Computed values

When ZrTiPd2Si4 [Pm] (-2% biaxial strain in the (100) plane) is calculated with DFT (r2SCAN), the longest Ti bond length in the first coordination shell is 2.686 Å and the εzz (z normal to the (100) plane) is 2.324 %. We ran DFT-PBEsol on Hg2STe [P3m1] and found that its crystal density is 7.787 g/cm^3, its mean nearest-neighbour distance is 2.644 Å, its lattice parameter a is 4.385 Å, its c-axis lattice parameter is 14.36 Å and its average nearest-neighbor distance at the 4-coordinate Hg site is 2.694 Å.